Calculated properties

Task: estimate the r2SCAN+rVV10 result for a parallel bilayer of MoSi2N4 in AbBcBbA BcCaCcB stacking (under a vertical pressure of 2 GPa, sites lettered from the bottom, anions in capitals) (remark: not checked against measurements).
Answer: Ev(Γ) vs. top-surface vacuum level -5.222 eV, projected weight of the highest-energy valence band state on layer 1 from the bottom 94 %, projected weight of the highest-energy valence band state on layer 2 from the bottom 6 %, conduction band edge at K with respect to the vacuum level above the slab -3.542 eV, layer-resolved CBM weight (layer 1, numbered bottom to top) 0.00 % and layer-resolved CBM weight (layer 2, numbered bottom to top) 100 %

Q: What does r2SCAN on HSE06 geometries give for Si on C's site next to vanadium (V, which isn't a vacancy) on Si's site in 4H-SiC (P63mc) (4H polytype, charge -1, spin 1, on the quasi-cubic site of C and the quasi-cubic site of Si, about C3v symmetry, nucleus: C with 4 Si at 1.87 to 1.89 Å, 3.99 Å from the atom with the most spin, mean of 6 alike) (remark: in a test radical the isotropic part was over 25% off the all-electron value)?
A: The isotropic ¹³C hyperfine coupling constant is 5.56 MHz and the b(¹³C) (where A∥ = a + 2b) is 0.53 MHz.

Task: estimate the TASK on r2SCAN geometries result for hexagonal ZnO (P63mc) with Re substituting for 2.78% of the Zn atoms (1.2×10²¹ cm⁻³) (periodic array of neutral dopants, undoped r2SCAN lattice, site symmetry 1, no SOC) (remark: not checked against measurements; another form is close in energy, and other methods may prefer it).
Answer: calculated VBM-referenced mean energy of the in-gap impurity band (IB) for minority spin 1.59 eV, calculated low-energy edge of the spin-minority impurity band (IB) in the forbidden gap, measured from the VB top 1.30 eV, calculated top of the minority-spin in-gap impurity band relative to the VBM 1.68 eV, percentage occupancy of the spin-down (minority) impurity band in the gap 100 %, Re-projected weight of the in-gap impurity band (minority spin) 28 % and percentage of the dopant-induced minority-spin band in the gap residing on the atoms next to rhenium 16 %

Task: estimate the r2SCAN-D4//ωB97X-D3(BJ) result for the gas-phase dissociative ionization e⁻ + As(NHMe)3 → As(NHMe)2⁺ + NHMe + 2 e⁻ (remark: not checked against measurements).
Answer: thermochemical reaction threshold ΔE(0 K) 8.38 eV

Task: estimate the harmonic transition-state theory on optB88-vdW//rev-vdW-DF2 result for WO2Cl2* dissociation to WOCl2* + O* over Si-precovered, Si-terminated tetragonal WSi2(112) (14.5 adatoms/nm²) (lateral cell area: 1.24 nm²) (remark: the same calculation in rev-vdW-DF2 missed its lab check on clean surfaces' barriers; the saddle has no imaginary mode on a rigid slab; the search may have missed a lower arrangement of the layer; the saddle is mainly another motion than the bond's breaking; may be too fast, as any rise to the separated fragments isn't counted).
Answer: base-10 logarithm of the reactive sticking coefficient at 300 °C 0.0

Q: What does a mean-field microkinetic model on optB88-vdW//rev-vdW-DF2 (worse than guessing on published processes) give for thermal atomic layer deposition of Co on Co(0001) using Co(tmeda)Cl2 followed by (CH3)2NNH2 (doses: 10 Pa for 2 s then 100 Pa for 10 s, with 5 s purges, tmeda: tetramethylethylenediamine) (remark: this model missed its lab check; the model has no sink for the precursor's carbon, so any that stays limits growth; saturation is unsure, as dense layers rebuild the surface; no growth of Co, with solid C favoured; that may be false, as this functional puts deposition too far uphill)?
A: The net Co atom uptake per ALD cycle at 100 °C is 0.00 atoms/nm², the net Co atom uptake per ALD cycle at 200 °C is 0.00 atoms/nm², the net Co atom uptake per ALD cycle at 300 °C is 0.00 atoms/nm² and the net Co atom uptake per ALD cycle at 400 °C is 0.00 atoms/nm².

Q: What does HSE06-D3(BJ)//r2SCAN+rVV10 with a CCSD(T) cluster correction give for the etch step (*Si)3Si(CH3) + HF(g) + HF(g) → (*Si)3SiF + CH4(g) + HF(g) (HF replacing CH3, with a second HF as the proton's relay) on (111) face of silicon with all top-layer atoms singly terminated by CH3 (1.15 nm² slab model) (remark: not checked against measurements)?
A: The co-adsorption energy of the two reactant molecules (negative if bound) is -0.41 eV, the ΔE (separated reactants → separated products) is -1.34 eV, the reaction energy ΔEr (free reactants to adsorbed products, desorption excluded) is -1.75 eV and the energy to remove the two co-adsorbed product molecules to the gas phase is 0.41 eV.

Task: estimate the r²SCAN result for Ga diffusion along the Σ3 (111)[1-10] symmetric tilt grain boundary in fcc Cu (remark: this method missed its lab check).
Answer: activation enthalpy of diffusion in the [1-10] direction, including any defect formation enthalpy 1.85 eV, activation enthalpy of diffusion in the [11-2] direction, including any defect formation enthalpy 1.85 eV, activation energy in the easiest direction minus the bulk value -0.02 eV and Qgb,min − Q_bulk + E_seg -0.02 eV

Task: estimate the transition-state theory on r2SCAN+rVV10 result for the reaction Si-O + CH3OH → Si-OCH3 + H-O of one molecule with one Si-O bond in CH2-bridged OSG (SiCOH) with CH2 at 25% of the bridging sites (modeled as Si32C16O48H32) (scission of a representative 1.62 Å bond, with 3 O and 1 C around the attacked silicon and 2 Si subtending 143° at the leaving oxygen) (remark: not checked against measurements; the glass is a bond-switching model; rough, as the saddle's unstable mode wasn't resolved; a higher saddle may lie on the way; no tunnelling or back reaction).
Answer: log10(A/s⁻¹) at 900 °C (ZPE term included in A) 10.3

Q: What does r2SCAN+rVV10 give for a C atom (in a molecule with no bond to the surface; bonded to H, 2 C and Ru; C-C 1.43 to 1.52 Å, C-Ru 2.16 Å; one of 4 alike) of intact adsorbed (benzene)(1,3-cyclohexadiene)ruthenium on hydroxylated α-Al2O3 (0001) facet with bridge-bonded OH at a surface concentration of 15.3/nm² (adsorbed at a surface density of 0.73 × 10¹⁴ per cm²)?
A: The bond distance R(C–H) is 1.09 Å and the vertical offset Δz from the highest non-H atom of the pre-adsorption surface is 4.3 Å.

Task: estimate the LAK on r2SCAN geometries result for an O atom (bonded to 2 In, 1 Ga and 1 Zn; to 1 In, 1 Ga and 1 Zn without the defect; 2.48 Å from the defect) at interstitial H (charge -1; as H on metal; nearest metals Zn at 1.9 Å, Ga at 2.0 Å, In at 2.1 Å, In at 3.1 Å and In at 3.1 Å) in amorphous multicomponent oxide with In, Ga and Zn cations in a mole ratio of 10:1:1 (remark: such values missed their lab check; a learned potential made the glass; usually not the lowest form at this charge).
Answer: oxygen-17 quadrupolar coupling C_Q -4.10 MHz

Q: What does HISS give for Tc on Si's site in β-Si3N4 (P63/m) (net spin 0 μB at charge -1 and 1 μB at charge -2)?
A: The mass-weighted atomic displacement between the relaxed -1 and -2 charge states is 2.17 amu^½ Å and the peak atomic displacement for the -1/-2 charge-state pair is 0.20 Å.

Task: estimate the HISS result for As on O's site in bixbyite In2O3 (Ia-3) (net spin 0 μB at charge +3 and 1 μB at charge +2, in a metastable form at charge +3) (remark: it has rearranged away from the named sites; a lower electronic state was found; one charge is never the lowest (negative U); the host also self-traps holes; such values missed their lab check).
Answer: classical (Franck-Condon) emission energy for radiative hole capture at charge +2 0.10 eV

Task: estimate the HSE result for an adatom of Cl on the Se face on free-standing monolayer WSSe (Janus 2H) (remark: depends on the cell's size; such values missed their lab check).
Answer: trap level Et − Ev (0/1+) -0.22 eV, trap depth Ec − Et (0/1+) 2.46 eV and Fermi-level position of the +1/0 charge-state transition, with the vacuum level as zero -6.04 eV

Q: What does r2SCAN+rVV10 + harmonic transition-state theory on rescaled rev-vdW-DF2 geometries and vibrations give for subsurface F migration toward the (110) surface of Rh (1.6 F nm⁻², initial state: lowest-energy site 2.15–4.3 Å deep, final state: lowest-energy site ≤ 2.15 Å deep) (remark: not checked against measurements)?
A: The log10 k (k in s⁻¹) at 200 °C is 12.6, the log10 k (k in s⁻¹) at 300 °C is 12.7 and the log10 k (k in s⁻¹) at 400 °C is 12.8.

Q: What does rev-vdW-DF2 give for Al(CH3CH(CH2)CH3)3Cl adsorbed on Al/Cu-terminated θ-CuAl2(101)?
A: The net Bader charge of the adsorbate is -0.91 e, the ΔΦ_ads at an area of 1.88 nm² per adsorbate is 0.16 eV and the top harmonic vibrational frequency of the adsorbed species is 3000 cm⁻¹.